{"formula": "Zr4CO3", "sg": "Pm-3m", "xc": "r2SCAN", "remark": "doubtful: the cell and its end members may not have kept one structure", "formation energy referenced to the Fm-3m phases of ZrC and ZrO [meV per atom]": -97.56}
{"formula": "Zr2CO", "sg": "P4/mmm", "xc": "TM", "remark": "doubtful: the cell and its end members may not have kept one structure", "formation energy referenced to the Fm-3m phases of ZrC and ZrO [meV per atom]": -136.9}